{"compound": "tetragonal hafnium niobium nitride HfNb₂N", "space_group": "No. 129", "method": "MS1", "atomic volume [A^3/atom]": 14.9}
{"compound": "LaAg2Al2", "space_group": "I4/mmm", "system": "+2% uniaxial strain along [110]", "method": "DFT (PBEsol)", "lowest Γ-point phonon frequency excluding acoustic modes (imaginary reported as negative) [cm-1]": 48.80}
{"compound": "tetragonal GaAsS₄", "space_group": "No. 82", "method": "DFT (PBEsol)", "elastic modulus C33 [GPa]": 41.02, "elastic modulus C44 [GPa]": 23.84, "Hill-averaged Poisson ratio": 0.222, "longitudinal sound velocity vl (polycrystalline) [km s⁻¹]": 3.432, "polycrystalline shear wave velocity [km s⁻¹]": 2.051, "elastic-constant Debye temperature TD [K]": 236.8}
{"compound": "Ga2SbSe", "space_group": "C2/m", "method": "DFT (PBEsol)", "electronic density of states near the Fermi level (within about 0.4 eV) [states/eV per atom]": 0.377}